Computed values

According to r2SCAN meta-GGA, the monoclinic Sr2Al2Si3(10-1) surface in C2/m has a work function of 3.31 eV.